Calculations on a lithium-for-magnesium substitution (Li$_{Mg}$) in forsterite (Mg$_{2}$SiO$_{4}$) (4a site (0, 0, 0), most favorable growth conditions for the defect) with r²SCAN with HSE06 band edges (remark: further charges may be stable) yield a formation energy with Fermi level at valence band top (charge 0) of 1.41 eV and a formation energy with Fermi level at valence band top (charge -1) of 3.28 eV.
With hybrid DFT (HSE06), we obtain for a carbon-for-oxygen substitution (C$_{O}$) in α-HfMo$_{2}$O$_{8}$ (12i site at (0.05, 0.36, 0.8)) a transition level above valence band (+4/+3) of 2.22 eV, a transition level below conduction band (+4/+3) of 2.44 eV, a transition level above valence band (0/-2) of 3.85 eV and a transition level below conduction band (0/-2) of 0.82 eV.
With r²SCAN with HSE06 band edges, we obtain for a nitrogen vacancy (V$_{N}$) in Sn$_{2}$O(CN$_{2}$) in #56 (assuming phase equilibrium with the bulk decomposition products) a formation energy with Fermi level in mid gap of 1.78 eV.
Calculations on the ScAg$_{2}$Al (110) surface in #225 (outermost layer ScAg$_{2}$Al, subsurface ScAg$_{2}$Al) with DFT (r2SCAN) yield a work function of 4.0 eV.